Task: estimate the r²SCAN on HSE06 geometries result for a Ca interstitial in diamond cubic Si (space group Fd-3m) (charge +1, spin 1/2, about C3v symmetry, nucleus: Si with 4 Si at 2.31 to 2.51 Å and 1 Ca at 2.55 Å, 2.55 Å from the atom with the most spin) (remark: probably depends on the cell's size).
Answer: local spin population from Voronoi analysis 0.021 electrons